Calculated properties

| Compound | Space group | Case | Functional | Remark | Mean electron effective mass [m_e] | experiment |
|---|---|---|---|---|---|---|
| willemite-II Si₃N₄ | - | +0.5% equibiaxial strain in (001) | DFT-r2SCAN | doubtful | 0.59 | Si3N4 (amorphous): electron mass 0.5 m_e (film, approximate value) |
| monoclinic Ca₂Bi₂O₇ | #12 | - | WC | - | 0.40 | - |
| orthorhombic H₅AsCl₂ | #44 | - | rev-vdW-DF2 | - | 0.44 | - |
| orthorhombic BaCu₂TiS₄ | #23 | pressurized to 4.5 GPa | DFT-HSE06 | - | 0.77 | - |
| orthorhombic Al₃BP₃Sb | #38 | - | LAK | - | 0.44 | - |
| triclinic Pb₃HgTe₄ | #1 | - | MS-PBEl | - | 0.23 | - |
| tetragonal MgIn₂SiN₄ | #121 | - | TASK | - | 0.23 | - |
| K2BrI | P4/mmm | - | DFT-HSE06 | - | 0.36 | - |
| K3Rb3H4Br2 | C2 | - | HISS | - | 0.63 | - |
| rhombohedral In₂Ga₅P₇ | #160 | uniaxial strain ε = +4.5% along [0001] | DFT-r2SCAN | - | 0.10 | - |
| Se2S | P1 | -2.4% biaxial strain in the (001) plane | r2SCAN+D3(BJ) | - | 0.35 | - |
| monoclinic BiBr₃ | #14 | uniaxial strain ε = -0.5% along [010] | rev-vdW-DF2 | - | 0.59 | - |
| monoclinic Mg₆TeSe₅ | #12 | - | DFT-r2SCAN | doubtful | 0.29 | - |
| rhombohedral CuGaSi₂O₆ | #146 | +1% equibiaxial strain in (0001) | rSCAN | - | 0.36 | - |
| monoclinic BeMgHgSe₃ | #8 | - | TM | - | 0.17 | - |
| InGaSSe | - | sheet, +0.75% biaxial strain in its plane | DFT-r2SCAN | - | 0.32 | - |
| CO₂-III | #64 | pressurized to 2 GPa | BEEF-vdW | - | 0.74 | - |
| trigonal Al₅InSb₂As₄ | #156 | - | DFT-r2SCAN | - | 0.11 | - |
| pyrochlore Bi₂Sn₂O₇ | - | +1% equibiaxial strain in (110) | DFT-PBEsol | - | 0.38 | - |
| CuAlSTe | P1 | - | DFT-r2SCAN | - | 0.27 | - |
| ZnSb2O6 | C2/m | on the lattice of ZnV2O6 | DFT (LDA) | - | 0.21 | - |
| Sc3In2N5 | Immm | - | DFT-r2SCAN | - | 0.34 | - |
| Sb4Ta2O11 | P-1 | +3% biaxial strain in the (001) plane, other dimensions held | DFT-r2SCAN | doubtful | 0.79 | - |
| tetragonal Rb₂LaReN₄ | #82 | - | DFT-r2SCAN | - | 0.70 | - |
| rhombohedral Li₂PbF₆ | #146 | - | HSEsol | - | 1.00 | - |
| monoclinic Cd₂SnSe₃S | #8 | +3.6% uniaxial deformation along [001], cell otherwise fixed | DFT-r2SCAN | - | 0.20 | - |
| cubic Cs₂AgBiCl₆ | - | -0.75% equibiaxial strain in (001) | DFT-PBEsol | - | 0.37 | - |
| monoclinic La₂YIn₃S₆ | #12 | +1.5% equibiaxial strain in (010) | DFT-HSE06 | doubtful | 1.65 | - |
| rhombohedral In₃Al₂P₅ | #160 | -2% equibiaxial strain in (112̄0) | DFT-PBEsol | - | 0.39 | - |
| tetragonal PbBiSe₂F | #129 | - | MS2 | - | 0.17 | - |
| orthorhombic InGa₅P₆ | #25 | shear strain of +2.25% between the [100] and [010] directions | DFT (LDA) | doubtful | 0.19 | - |
| monoclinic YScO₄ | #8 | +0.5% equibiaxial strain in (001) | rSCAN | - | 1.60 | - |